DFT results

clean Ru(0001), Br atom (bonded to H, and to Ru of the surface) of intact adsorbed HBr, adsorption density 0.99 nm⁻² / r²SCAN on r²SCAN+rVV10 geometries (remark: at best metastable, as a reacted form is lower) / Bader charge on Br in the ground state -0.10 e / Br Bader charge (core-hole state, incl. hole charge) 0.22 e / Bader electrons gained by the adsorbate upon core-hole creation (overestimates the charge transfer) 0.67
gas-phase reaction Pd(hfac)2 + HF → PdF(hfac) + Hhfac, hfac: hexafluoroacetylacetonato / ωB97M-V//PBE0-D3(BJ) (remark: not checked against measurements; the saddle lies below the separated products; the barrier from the reactants' complex may be much higher) / ΔH^‡ at 298 K for one step, referenced to isolated reactants 63.9 kJ/mol / activation Gibbs energy ΔG‡ at 298 K and 1 bar for a single step, with separated reactants as the zero of energy 101 kJ/mol / activation Gibbs energy ΔG‡ at 500 K and 1 bar for a single step, with separated reactants as the zero of energy 127 kJ/mol / activation Gibbs energy ΔG‡ at 700 K and 1 bar for a single step, with separated reactants as the zero of energy 154 kJ/mol
gas-phase reaction AlH2(OSiMe3) → AlH2 + OSiMe3 / a collision-limit estimate on ωB97M(2)//PBE0-D3(BJ) (remark: not checked against measurements) / log₁₀ of the upper-bound high-pressure-limit rate coefficient in s⁻¹ at 200 °C -44.8 / log₁₀ of the upper-bound high-pressure-limit rate coefficient in s⁻¹ at 300 °C -33.9 / log₁₀ of the upper-bound high-pressure-limit rate coefficient in s⁻¹ at 400 °C -26.2
beta-trisilicon tetranitride, Au<sub>i</sub> defect, total magnetization (μB): 1 for q = -2, 0 for q = -3 / HSE06 (remark: one charge is never the lowest (negative U)) / trap level E<sub>t</sub> − E<sub>v</sub> (3−/2−) 5.02 eV / trap depth E<sub>c</sub> − E<sub>t</sub> (3−/2−) 0.75 eV